Calculated properties

r²SCAN molecular dynamics run on amorphous HfO₂ bearing 6.7 surface OH per nm², one impact of a neutral 25 eV Ar atom, incidence along the surface normal, impact parameter 1.81 Å with respect to H at 0.8 Å depth and 1.95 Å with respect to O at 1.2 Å depth, surface temperature 0 K, depth counted downward from the top host atom (remark: the total energy wasn't well conserved; one trajectory, not a mean; a learned potential made the glass) finished: ΔE_pot(t = 37.6 fs) = 6.71 eV, ΔE_pot(t = 45.9 fs) = 9.50 eV, ΔE_pot(t = 53.4 fs) = 13.31 eV, ΔE_pot(t = 77.4 fs) = 7.69 eV, ΔE_pot(t = 113.4 fs) = 8.50 eV, ΔE_pot(t = 140.4 fs) = 7.51 eV
HSE06 hybrid DFT run on monoclinic ZrO₂, Os-on-Zr substitution, charge -3, spin 1/2, about C1 symmetry, nucleus: Zr with 7 O at 2.06 to 2.22 Å, 3.55 Å from the atom with the most spin (remark: hardly checked against measurements for such a metal; this charge is never the stable one; the isotropic part is numerically unsure by about 3 MHz; the isotropic part lacks core polarization) finished: isotropic hyperfine parameter a for zirconium-91 = -5.30 MHz
DFT (PBEsol) run on α-cristobalite SiO2(101) with 4.9 single silanols per nm², band of the Si-O stretch of OH bonded to Ga and Si (one mode per cell) at the reacting site after the step O-H* + GaMe3 → O-GaMe2* + CH4, 1.6 nm² cell (remark: such values missed their lab check in r2SCAN+rVV10; the product may have lower forms) finished: wave number (harmonic) = 844 cm^-1
r2SCAN meta-GGA run on V atom dissolved interstitially in amorphous Cu₅₀Ta₅₀, relaxed from the largest voids, site-averaged (remark: a learned potential made the glass) finished: Bader charge of V at its equilibrium site = 0.50 e, QTAIM atomic volume of V at the equilibrium position = 11.9 Å³, on-site magnetic moment of vanadium in its relaxed configuration = 1.00 Bohr magnetons, equilibrium distance between V and the closest atom = 2.37 Å
RPBE//rev-vdW-DF2 run on the reaction SiH2Cl2* → SiH2Cl* + Cl* on Ni/Si-terminated NiSi(111) precovered with 8.6 CO per nm², 1.16 nm² cell (remark: the barrier may be too high, as the path starts above the reactants' lowest state; the layer rearranges into a higher form than its reference, and a lower one may exist) finished: E_TS relative to the gas-phase reactant = 4.31 eV
r²SCAN + one-dimensional multiphonon theory with HSE06 coupling run on HfZrO₄ in Pc, C-on-O substitution next to H in an interstitial position, O site, 2 Hf + 1 Zr neighbours at a mean 2.11 Å, net moment 1 μB at charge +2 and 0 μB at charge +1, metastable form at charge +1 (remark: it has rearranged away from the named sites; one charge is never the lowest (negative U); the host also self-traps holes; depends on where the coupling is taken; such values missed their lab check badly, and real capture can be far faster) finished: direct MPE hole capture cross section at 300 K (initial charge +1) = 7.9e-18 cm²
binary-encounter-Bethe (BEB) theory on G0W0 levels//ωB97X-D3(BJ) run on gaseous SiH(OH)3, name: trihydroxysilane (remark: not checked against measurements) finished: total ionization cross section at an incident electron energy of 15 eV = 0.574 Å², total ionization cross section at an incident electron energy of 20 eV = 2.28 Å², total ionization cross section at an incident electron energy of 30 eV = 5.12 Å², total ionization cross section at an incident electron energy of 50 eV = 7.83 Å², total ionization cross section at an incident electron energy of 70 eV = 8.70 Å², total ionization cross section at an incident electron energy of 100 eV = 8.82 Å²
optB88-vdW//rev-vdW-DF2 run on Al(CH₃)₃ on the Al/Sc-terminated (111) surface of Al₃Sc at an initial N(CH₃)₂ coverage of 4.3 nm⁻², slab area 1.16 × 10⁻¹⁴ cm² per cell (remark: the same calculation in rev-vdW-DF2 missed its lab check on clean surfaces; the surface itself rearranges; it binds differently on the clean surface) finished: weakening of adsorption relative to the clean surface (positive if weaker) = 0.05 eV
HSE06 on r²SCAN geometries run on InAs (F-43m) with Ca replacing 3.12% of the In atoms (5.6×10²⁰ cm⁻³), periodic dopant array, charge state q = 0, cell fixed to the undoped r2SCAN+rVV10 lattice, no SOC (remark: this method missed its lab check) finished: calculated E_g(doped) − E_g(undoped), taken between host-like band edges = 0.090 eV
G0W0@ωB97X-D3(BJ)//ωB97X-D3(BJ) run on gaseous LuF2, name: lutetium difluoride (remark: not checked against measurements) finished: vertical ionization energy from occupied level 7 (counted from the HOMO, degenerate levels as one) = 33.3 eV, vertical ionization energy from occupied level 8 (counted from the HOMO, degenerate levels as one) = 34.4 eV, vertical ionization energy from occupied level 9 (counted from the HOMO, degenerate levels as one) = 37.4 eV, vertical ionization energy from occupied level 10 (counted from the HOMO, degenerate levels as one) = 38.2 eV
DFT-LDA run on Ga,P-codoped polar orthorhombic Hf₀.₅Zr₀.₅O₂ (Pca2₁) with 3.12% Ga and 3.12% P on the cation sites, zero stress, single Hf₁₅Zr₁₅GaPO₆₄ SQS, single domain, axis 1 ∥ long axis, axis 3 ∥ P (fluorite reference) (remark: not checked against measurements) finished: piezoelectric strain constant d33 = -2.4 pm/V, piezoelectric strain constant d31 = -2.4 pm/V, piezoelectric strain constant d32 = -2.7 pm/V, piezoelectric strain constant d15 = -2.0 pm/V, piezoelectric strain constant d24 = 9.9 pm/V, film piezoelectric modulus d33,f under substrate clamping, along c = -4.25 pm/V
HSE06 hybrid DFT run on zircon-type HfSiO₄, Mn-on-Hf substitution, charge 0, spin 3/2, about C2v symmetry, nucleus: O with 1 Si at 1.60 Å and 1 Hf at 2.00 Å, 2.81 Å from the atom with the most spin, mean of 2 alike finished: smallest-magnitude principal value of the ¹⁷O hyperfine tensor = -0.38 MHz, ¹⁷O HFC principal value A_ii (second largest in magnitude) = -0.42 MHz, principal component of A(¹⁷O) with the largest absolute value = -3.94 MHz, core-polarization contribution to the ¹⁷O isotropic hyperfine coupling constant = 0.55 MHz
PBE0-D3(BJ)/SMD//B3LYP-D4 with no outer waters run on the aqueous conversion of [CuBr2(H2O)3] (square pyramidal, doublet) to [CuBr2(H2O)2] (square planar, doublet), balanced by liquid water (remark: not checked against measurements) finished: standard Gibbs energy change (ΔG°, 25 °C) = -1.6 kJ/mol
HSE06 ΔSCF on r²SCAN+rVV10 geometries run on hydroxylated (0001) surface of α-Al₂O₃ with a bridging OH density of 15.3 nm⁻², B atom (bonded to 3 O of the surface) of the adsorbed product of the step O-H* + (O)2BCl* → (O)3B* + HCl (earlier: BCl3 binds at O-H and loses Cl as HCl, then the grafted group loses Cl as HCl to another O-H), surface concentration Γ = 0.73 nm⁻² (remark: its lab check passed, but had no case like this; the product may have lower forms) finished: B 1s core-level binding energy (CLBE, from the surface's pre-adsorption vacuum level, aligned to one measured peak) = 196.13 eV
r²SCAN+rVV10 run on (100)-oriented Si₀.₅Ge₀.₅ with a 2×1 surface whose dimer atoms each carry one Cl, etch step (*Si)2GeCl2 + HCl(g) → (*Si)GeCl3 + *SiH (HCl breaking the Ge-Si back bond; once the site has reacted with 1 HCl), Ge site with initial bond lengths Ge-Cl 2.17, 2.19 Å and Ge-Si 2.41, 2.43 Å, breaking the 2.43 Å bond, 1.22 nm² cell (remark: includes the strain of a crowded layer; one random arrangement of the alloy) finished: dipole change Δμ per cell along the outward surface normal (TS minus starting surface) = 0.10 e Å, Hirshfeld partial charge on the reacting silicon in the transition state = -0.05 e, Hirshfeld partial charge on the reacting germanium in the transition state = 0.27 e, Hirshfeld partial charge on the reacting chlorine in the transition state = 0.02 e, Hirshfeld partial charge on the reacting hydrogen in the transition state = 0.02 e, shift in the cell's outward dipole moment in the adsorbed-product state, referenced to the surface before the step = 0.01 e Å
harmonic transition-state theory on rev-vdW-DF2 run on oxygen transfer to the surface (MoOBr* → MoBr* + O*) on Si-terminated Mo₃Si(110) with an initial Si adatom density of 17.7 nm⁻², slab area 1.35 × 10⁻¹⁴ cm² per cell (remark: this method missed its lab check on clean surfaces' barriers; the surface itself rearranges; an adsorbed state may be short-lived; the saddle has no imaginary mode on a rigid slab; the search may have missed a lower arrangement of the layer) finished: log10 k_b (s⁻¹ per site, unit coverages) at 300 °C = 0.1
HSE06 ΔSCF on r²SCAN geometries run on amorphous indium gallium zinc oxide with an atomic ratio of In:Ga:Zn = 1:3:2, O atom (neighbours Ga at 1.78 Å (which has 4 O), Zn at 1.91 Å (5 O), Zn at 1.93 Å (3 O); 2.75 Å from the defect) at an O vacancy holding one H (charge -1; as H on metal; the missing O was bonded to 2 Ga and 1 Zn; nearest metals Ga at 1.5 Å, Ga at 1.7 Å, Zn at 2.3 Å, Ga at 3.2 Å and Ga at 3.3 Å) (remark: not checked against measurements; a learned potential made the glass; metals trap two of the electrons, and in HSE06 such forms are almost never as stable as charge +1; without the cell's charged background, about 0.2 eV higher per unit of positive charge) finished: O 1s core-level binding energy shift relative to the O average in the defect-free film = -0.51 eV
r²SCAN+rVV10 run on RuO4 adsorbed on bare CoSi2(111), ending in a Si-Co-Si trilayer, coverage 0.91 per nm², intact (remark: not checked against measurements; partly dissociated, with a bond stretched by over 18%; at best metastable, as a reacted form is lower in r2SCAN+rVV10; a bond of the surface opens) finished: adsorbate binding energy E_b (more negative = stronger binding) = -7.10 eV
RPBE on rescaled r²SCAN geometries run on NbP in I4₁md, freestanding (100) thin film (t = 0.67 nm), 4-atomic-layer slab, ordered H adsorption on the top side at a coverage of 2.6 × 10¹⁴ atoms/cm² (remark: not checked against measurements) finished: E_ads per H atom (vs. ½ H₂, negative = exothermic, ZPE excluded) = -1.09 eV
binary-encounter-Bethe (BEB) theory on Hartree-Fock orbitals with an ωB97M-V threshold run on gaseous TiCl2(NEtMe), name: dichloro(ethylmethylamido)titanium (remark: not checked against measurements; its ionization threshold is unsure) finished: total ionization cross section at an incident electron energy of 8 eV = 0.00727 Å², total ionization cross section at an incident electron energy of 10 eV = 0.161 Å²
DFT-LDA run on Al,Mo-codoped polar orthorhombic Hf₀.₅Zr₀.₅O₂ (Pca2₁) with 12.5% Al and 6.25% Mo on the cation sites, zero pressure, one Hf₁₃Zr₁₃Al₄Mo₂O₆₄ SQS (remark: not checked against measurements) finished: calculated energy band gap (counting any defect levels) = 1.8 eV
HSE06 on r²SCAN+rVV10 geometries run on tetragonal (P42/nmc) HfO2 with Gd on 6.25% of the cation sites and compensating vacancies on 1.56% of the O sites, clamped to the polar phase's (001) plane at +1% biaxial strain, in its own lowest orientation, one quasi-random Hf30Gd2O63 cell (remark: the same calculation in r2SCAN+rVV10 missed its lab check; the tetragonal cell is distorted, and is tetragonal only on average) finished: relative energy with respect to the ferroelectric Pca2_1 film = 4.0 meV per formula unit
HSE06 hybrid DFT run on Al/H co-substituted polar orthorhombic ZrO₂, Al at 6.25% of the cation sublattice and H at 3.12% of the anion sublattice, zero pressure, one Zr₃₀Al₂O₆₂H₂ SQS (remark: not checked against measurements) finished: lattice constant a = 5.267 Å, unit-cell dimension along the b axis = 5.029 Å, c-axis lattice parameter = 5.045 Å
RPBE//r²SCAN+rVV10 run on bare anatase TiO2(001), etch step *Ti + *OH + HCl(g) → *Ti-Cl + H2O(g) (HCl turning OH into H2O; once the site has reacted with 1 HCl), 1.28 nm² cell (remark: not checked against measurements; a higher saddle may lie on the way; a lower path may exist; a spin crossing wasn't calculated; the path doesn't form the gaseous product; the saddle covers only a later part of the step; the surface is metastable, as it has a lower form) finished: E(TS) − E(adsorbed state) = 0.08 eV, saddle-point energy relative to the separated reactants = 0.25 eV
r2SCAN meta-GGA run on an extra Pt atom in amorphous InGaZnO4, charge +3, mean over cells' lowest sites (remark: a learned potential made the glass) finished: Bader effective charge of Pt, positive for electron loss = 1.18 e, net spin magnetization = 1 Bohr magnetons
optB88-vdW//rev-vdW-DF2 run on the reaction CHCCHCHO* → CHCHCCH* + O* on Rh(100) (remark: not checked against measurements) finished: reaction energy for separately adsorbed reactants and products = -0.05 eV
r²SCAN ΔSCF run on wurtzite BeO, oxygen divacancy, charge -2, atom: O with 3 Be at 1.55 Å, 2.9 Å from the defect (remark: such values missed their lab check) finished: O 1s core-level binding energy shift from the defect-free crystal = -2.57 eV, initial-state term of ΔE_B(O 1s) (defective minus perfect crystal) = -2.36 eV, final-state relaxation contribution to the O 1s BE shift from the perfect-lattice value = -0.21 eV
r²SCAN-D4/SMD//B3LYP-D4 run on Si-H bond cleavage in Si(SiH₃)₃-H (Si cluster model) by aqueous F⁻, adduct-free direct alternative to the lowest reaction path identified, at 1 M etchant with 6 more explicit waters (remark: this method missed its lab check) finished: activation free energy at 25 °C (largest rise from the reactants or any earlier minimum) = 116.6 kJ/mol
r2SCAN meta-GGA run on alpha-quartz GeO₂ in P3₁21, P-on-Ge substitution next to an Y-on-Ge substitution, charge 0, C1 symmetry, local vibrational mode: the 3rd highest of 9, mainly a stretch of O-P (remark: its lab check passed, but had no case like this; may lie within the host's longitudinal optical band) finished: wave number within the harmonic approximation = 1037 cm^-1
RPBE ΔSCF on r²SCAN+rVV10 geometries run on bare Co(0001), Zn atom (in CH3Zn; bonded to C, and to 3 Co of the surface) of reacted ZnMe2 (split into CH3Zn (on Co) and CH3 (on Co)), coverage 1.19 per nm² (remark: its lab check passed, but had no case like this; its calibration, in a metal, may not carry over; other products may be lower) finished: Zn 2p3/2 core-level binding energy (CLBE, Fermi-level reference, aligned to one measured peak) = 1021.12 eV
PW6B95-D3(BJ)//ωB97X-D3(BJ) run on the gas-phase ligand exchange IrF6 + In(CH3)3 → Ir(CH3)F5 + In(CH3)2F (remark: not checked against measurements; DFT didn't confirm the whole path; strong spin-orbit coupling is left out) finished: H(TS) − H(separated reactants) at 298 K, quartet path, step 2 of 2 = -116.0 kJ/mol
TASK run on interstitial H near the interface of Si3N4 on Si(111), 0.8 Å into the amorphous Si3N4 from interface 2, bonded to 1 N at charge +1, bonded to 1 Si at charge -1 (remark: one site in one model; the H stays a proton, with its electrons on the stack's own atoms; the same calculation in HSE06 missed its lab check) finished: effective Hubbard correlation energy U of the defect at charge 0 = 0.10 eV